At the DFT (PBEsol) level, a (110) slab of Zn5Sc4Sr (about 7 Å thick (on the ordered crystal's own axes), with Ba for the outermost Sr) shows a density of states within about 0.2 eV of the Fermi level of 0.900 states/eV per atom.
According to DFT (PBEsol), NiRuLaAs2 [P4/nmm] has a density of states within about 0.2 eV of the Fermi level of 0.607 states/eV per atom, a shear modulus (Hill average) of 69.57 GPa, a Young's modulus (Hill average) of 180.0 GPa, an elastic constant C11 of 221.1 GPa, an elastic constant C12 of 122.2 GPa and an elastic constant C13 of 100.7 GPa.
According to r²SCAN+D3(BJ), a sheet of LaGeI [P-3m1] (1 layer) (remark: doubtful) has a density of states within about 0.2 eV of the Fermi level of 0.298 states/eV per atom.
At the r²SCAN+SOC level, In2IrLa [Cmcm] shows a density of states within about 0.2 eV of the Fermi level of 0.498 states/eV per atom.
According to HISS, a (10-10) slab of Au3Rh2Y3 (about 12 Å thick (on the ordered crystal's own axes)) has a density of states within about 0.2 eV of the Fermi level of 0.346 states/eV per atom.
According to hybrid DFT (HSE06), a (0001)-oriented Mo2Ti3 surface [R-3m] (13.7 Å film) has a density of states within about 0.2 eV of the Fermi level of 0.876 states/eV per atom.
According to DFT (PBEsol), the (100) surface of LaRh2SbAs [P4/nmm] (4.4 Å film) has a density of states within about 0.2 eV of the Fermi level of 0.539 states/eV per atom.
At the MS-PBEl level, the (100) surface of Co4Ni [C2/m] (10.6 Å film) shows a density of states within about 0.2 eV of the Fermi level of 0.875 states/eV per atom, a spin polarisation near the Fermi level of -68.57 % and a largest spin moment on one atom of 1.926 μB.